Computed values

Task: estimate the HSE06-D3(BJ)//r²SCAN+rVV10 result for the reaction O-H* + Ta(NMe2)5 → O-Ta(NMe2)4* + HNMe2 (first ligand exchange) on a-InGaZnO4 with 6.9 OH/nm² (periodic surface cell, 1.16 nm²) (remark: not checked against measurements; one patch of a glass that a learned potential made; other bonds change too).
Answer: reaction energy ΔE, separated reactants → separated products -2.54 eV, pre-desorption reaction energy, from separated reactants to adsorbed products -3.05 eV and product desorption energy 0.50 eV

Q: What does TASK give for interstitial O near the interfaces of Hf0.5Zr0.5O2 over SiO2 on Si(001) (1.9 Å into the amorphous Hf0.5Zr0.5O2 from interface 2, the first interface of SiO2 with Hf0.5Zr0.5O2, bonded to 2 Hf + 1 O at charge 0, bonded to 2 Hf + 1 Zr at charge -2) (remark: one site in one model; shallow levels aren't counted)?
A: The stable defect charge state q from VBM to CBM of Si is -2 e.

Task: estimate the DFT-PBEsol result for Sn-alloyed polar Pca2₁ ZrO2 with Sn on 6.25% of cation sites ((001) film, εxx = εyy = -2%, single SQS cell (Zr30Sn2O64)) (remark: not checked against measurements).
Answer: lattice parameter a 5.158 angstrom, b 4.947 angstrom and lattice constant c 5.141 angstrom

Task: estimate the DFT (r2SCAN) result for a Zn atom (bonded to 4 O at 1.91 to 2.08 Å) in amorphous In-Ga-Zn oxide (In:Ga:Zn = 1:4:1) (defect-free, quenched sample 7) (remark: such values missed their lab check; a learned potential made the glass).
Answer: ⁶⁷Zn quadrupolar coupling constant C_Q 49.3 MHz and EFG tensor asymmetry 0.20

Q: What does r²SCAN on HSE06 geometries give for Zr_Al-Si_Al in alpha-aluminum oxide (charge -1, spin 1/2, about C1 symmetry, nucleus: Al with 6 O at 1.71 to 2.15 Å, 3.38 Å from the atom with the most spin) (remark: this charge is never the stable one; the isotropic part lacks core polarization)?
A: The ²⁷Al Fermi contact coupling A_iso is 19.1 MHz and the ²⁷Al dipolar hyperfine coupling b (A∥ = a_iso + 2b) is 1.06 MHz.

Q: What does r²SCAN+rVV10//rev-vdW-DF2 give for the decomposition of surface-bound SiCl4 to surface-bound SiCl3 and chlorine adatom on Rh(100) (remark: the same calculation in rev-vdW-DF2 missed its lab check; the saddle is mainly another motion than the bond's breaking; further bonds break past the saddle)?
A: The activation energy from the adsorbed reactant is 0.06 eV and the apparent activation energy relative to the gas-phase reactant is -0.80 eV.

Q: What does hybrid DFT (HSE06) give for interstitial O at the interfaces of SiO2 with both polar surfaces of 4H-SiC (interface 1 of SiO2 on Si-face 4H-SiC (0001), 7.2 Å into the 4H-SiC, coordinated by 1 C and 2 Si in charge state +2 and by 4 Si in charge state -2) (remark: one site in one model; its depth differs with its charge; this method missed its lab check)?
A: The defect level (+1/0) above EV of 4H-SiC is 0.26 eV, the (+1/0) level below EC of 4H-SiC is 2.88 eV, the E(+1/0) − EV, with EV of amorphous SiO2 is 2.32 eV and the Ec − E(+1/0), amorphous SiO2 is 5.15 eV.

Q: What does DFT (r2SCAN) give for an In atom (bonded to 6 O at 2.12 to 2.57 Å) in non-crystalline In-Ga oxide of metal composition In:Ga = 1:5 (defect-free, melt-quenched sample 7) (remark: such values missed their lab check, which had only other elements; a learned potential made the glass)?
A: The quadrupole coupling constant C_Q of ¹¹⁵In is 225 MHz and the EFG tensor asymmetry is 0.27.

Q: What does r²SCAN+rVV10 give for the etch step (*O)2SiF2 + H2O(g) → (*O)SiF2(OH) + *OH (H2O breaking the Si-O back bond; once the site has reacted with 1 HF) on amorphous SiO2 with 1.4 free OH per nm² (at the Si that starts bonded to F at 1.58, F at 1.58, O at 1.59 and O at 1.61 Å, whose 1.61 Å bond breaks, 1.45 nm² cell) (remark: one patch of a glass that a learned potential made; one site of one small amorphous model; the surface is metastable, as it has a lower form; charges from the smooth valence density)?
A: The q_Bader(reacting Si) at the TS is 3.27 e and the q_Bader(reacting H) at the TS is 0.67 e.

Q: What does hybrid DFT (HSE06) give for Si on Hf's site next to Ti on Hf's site in monoclinic HfO2 [P21/c] (charge -1, spin 1/2, about C1 symmetry, nucleus: O with 1 Ti at 2.01 Å and 2 Hf at 2.06 to 2.10 Å, 2.01 Å from the atom with the most spin)?
A: The l = 1 component of the spin population in the atom's PAW sphere is -0.003 electrons.

Task: estimate the HSE06 ΔSCF on r²SCAN+rVV10 geometries result for an N atom (bonded to 2 C and Sn; N-C 1.44 Å, N-Sn 2.04 Å) of intact adsorbed Sn(NMe2)4 on bare (0001) face of beta-Si3N4 (adsorbed at an areal density of 0.67/nm²) (remark: its lab check passed, but had no case like this; the surface is metastable, as it has a lower form).
Answer: N 1s core ionization energy (relative to the vacuum level of the surface with no adsorbate, calibrated using one experimental peak) 404.03 eV and ΔBE(N 1s) vs. the substrate peak 1.37 eV

Q: What does r²SCAN+rVV10 with HSE06 band edges + a hydrogenic model with r²SCAN's band mass give for the Er_Cd defect in cadmoselite (cadmium selenide) (growth conditions Δμ_Er = 0 eV and Δμ_Cd = 0 eV, measured from the elemental solids or gases) (remark: the guest's 4f shell is frozen; not checked against measurements)?
A: The defect formation energy of the 0 charge state for EF at the valence band edge is -2.15 eV.